Computed values

1. Cu3InTe4 in P-4m2: r2SCAN+rVV10 bulk modulus 58 GPa